According to LDA, a v_{I}^{0} center (site 2 of 3) in ordered K0.2Na0.8I (space group Immm, no. 71) (30-atom cell, from the pure elements) has a formation energy of 4.13 eV. According to r²SCAN+D3(BJ), HfTiS3Se (space group Pm) has a lattice constant a of 5.877 Å, a lattice constant b of 3.549 Å, a lattice constant c of 6.144 Å, a density of 5.202 g/cm³, a mean distance to the nearest neighbour of 2.474 Å and a mean distance from Ti to its 6 nearest neighbours of 2.466 Å. At the OFR2 level, Ta2Pd9Au (space group P4/mmm) shows a density of states within about 0.4 eV of the Fermi level of 0.305 states/eV per atom. At the PET-MAD-S 1.6 (machine-learned potential) level, ZnNaK2F6 (space group Fm-3m, no. 225) shows a lowest optical phonon at the zone centre (negative if imaginary) of 22.70 cm⁻¹.